Simulation summary

C18H12N2O2 [P-1]; r²SCAN+rVV10; electron effective mass: 8.40 m_0
Sr2InSn2 [P4/mnc]; r²SCAN; formation enthalpy: -0.63 eV atom⁻¹
Ba3Ho4O9 [R32]; HSE06 (remark: 4f levels left out); calculated direct gap Eg^dir: 4.74 eV
BaCu2Ga2 [C2/c]; r²SCAN; plasma frequency: 2.89 eV; root-mean-square Fermi velocity: 4.82 ×10⁵ m/s; resistivity–mean free path product (ρλ): 30.6 ×10⁻¹⁶ Ω m²; lowest plasma frequency ωp: 2.55 eV; maximum plasma energy ħω_p: 3.21 eV; ρλ along the most favorable axis: 24.9 ×10⁻¹⁶ Ω m²